DFT results

We ran PET-OMat-S (machine-learned potential) on orthorhombic VLi₂Se₂ (Fmm2) and found that its atomic volume is 20.7 Å^3/atom.

We ran PET-OMat-S (machine-learned potential) on tetragonal Pt₅CoFe₄ (P4/mmm) (under uniaxial strain of -1.5% in the [100] direction) and found that its atomic volume is 12.9 Å^3/atom.